DFT results

compound; space group; method; RPA heat of formation per unit mass [kJ/g]
orthorhombic YNi₂Si; Pnma; derived from the RPA on formation and cohesion (on PBEsol's orbitals); 1.131
orthorhombic Ni₂Al; Pnma; derived from the RPA on formation and cohesion (on PBEsol's orbitals); 0.918
YNiAl4; Cmcm; derived from the RPA on formation and cohesion (on PBEsol's orbitals); 1.293
orthorhombic YNi₄Si; Cmmm; derived from the RPA on formation and cohesion (on PBEsol's orbitals); 0.914